Computed values

Cu3Au12Zn (P4/mmm, tetragonal) was studied in DFT-r2SCAN, where its Cu 3d orbital occupancy per atom equals 9.8, its EF-referenced center of mass of the occupied Cu 3d partial DOS equals -2.27 eV, its Au 5d orbital occupancy per atom equals 9.8, its EF-referenced center of mass of the occupied Au 5d partial DOS equals -4.70 eV, its Zn 3d orbital occupancy per atom equals 10 and its EF-referenced center of mass of the occupied Zn 3d partial DOS equals -7.90 eV. WPd2Ag (P4/mmm, tetragonal) was studied in DFT-r2SCAN, where its W 5d orbital occupancy per atom equals 4.9, its EF-referenced center of mass of the occupied W 5d partial DOS equals -2.97 eV, its Pd 4d orbital occupancy per atom equals 9.2, its EF-referenced center of mass of the occupied Pd 4d partial DOS equals -3.42 eV, its Ag 4d orbital occupancy per atom equals 9.8 and its EF-referenced center of mass of the occupied Ag 4d partial DOS equals -4.48 eV. Within DFT-r2SCAN, NaAgAs2O6 (C2/c, monoclinic) is found to have an Ag 4d orbital occupancy per atom of 9.9, a centre of gravity of the occupied Ag 4d states with respect to the top of the valence band of -1.33 eV, an As 4s orbital occupancy per atom of 0.5, a centre of gravity of the occupied As 4s states with respect to the top of the valence band of -9.90 eV, an As 4p orbital occupancy per atom of 1.2 and a centre of gravity of the occupied As 4p states with respect to the top of the valence band of -6.03 eV. Ca6In5Ga (Cmmm, orthorhombic) was studied in DFT-r2SCAN, where its Ga 4p orbital occupancy per atom equals 2.7 and its EF-referenced center of mass of the occupied Ga 4p partial DOS equals -1.45 eV. Within DFT-r2SCAN, Nb4Ni2C (Fd-3m) is found to have a Nb 4d orbital occupancy per atom of 4.2, an EF-referenced center of mass of the occupied Nb 4d partial DOS of -2.38 eV, a Ni 3d orbital occupancy per atom of 8.7, an EF-referenced center of mass of the occupied Ni 3d partial DOS of -2.20 eV, a C 2p orbital occupancy per atom of 3.2 and an EF-referenced center of mass of the occupied C 2p partial DOS of -4.07 eV. C36H34O2 (P-1, triclinic) was studied in r²SCAN+rVV10, where its C 2p orbital occupancy per atom equals 2.8, its centre of gravity of the occupied C 2p states with respect to the top of the valence band equals -5.36 eV, its H 1s orbital occupancy per atom equals 0.7, its centre of gravity of the occupied H 1s states with respect to the top of the valence band equals -6.10 eV, its O 2p orbital occupancy per atom equals 4.2 and its centre of gravity of the occupied O 2p states with respect to the top of the valence band equals -5.26 eV. Within r²SCAN+rVV10, Rb4OTe (Cmcm) is found to have a Te 5p orbital occupancy per atom of 5.3 and a centre of gravity of the occupied Te 5p states with respect to the top of the valence band of -1.29 eV. Within r²SCAN+U, FeSiF6 (P-1, triclinic) is found to have a Fe 3d orbital occupancy per atom of 6.1, a centre of gravity of the occupied Fe 3d states with respect to the top of the valence band of -3.25 eV, a Si 3p orbital occupancy per atom of 0.6, a centre of gravity of the occupied Si 3p states with respect to the top of the valence band of -7.83 eV, a F 2p orbital occupancy per atom of 5.7 and a centre of gravity of the occupied F 2p states with respect to the top of the valence band of -5.56 eV. LaScNi2Ga2 (P-3m1, trigonal) was studied in DFT-r2SCAN, where its La 5d orbital occupancy per atom equals 2.1, its EF-referenced center of mass of the occupied La 5d partial DOS equals -2.05 eV, its La 4f orbital occupancy per atom equals 0.2, its EF-referenced center of mass of the occupied La 4f partial DOS equals -1.22 eV, its Sc 3d orbital occupancy per atom equals 1.9 and its EF-referenced center of mass of the occupied Sc 3d partial DOS equals -2.13 eV. Ba3Ag3In (Cmcm, orthorhombic) was studied in DFT-r2SCAN, where its In 5p orbital occupancy per atom equals 3.1 and its EF-referenced center of mass of the occupied In 5p partial DOS equals -1.35 eV. Ni9In2Sb (P4/mmm, tetragonal) was studied in DFT-r2SCAN, where its Sb 5s orbital occupancy per atom equals 1.6, its EF-referenced center of mass of the occupied Sb 5s partial DOS equals -10.83 eV, its Sb 5p orbital occupancy per atom equals 3.5 and its EF-referenced center of mass of the occupied Sb 5p partial DOS equals -5.35 eV. Within r²SCAN+rVV10, CsHg2Cl5 (P21/m, monoclinic) is found to have a Cs 5p orbital occupancy per atom of 6.0, a centre of gravity of the occupied Cs 5p states with respect to the top of the valence band of -5.99 eV, a Hg 5d orbital occupancy per atom of 9.9, a centre of gravity of the occupied Hg 5d states with respect to the top of the valence band of -5.35 eV, a Cl 3p orbital occupancy per atom of 5.6 and a centre of gravity of the occupied Cl 3p states with respect to the top of the valence band of -1.49 eV.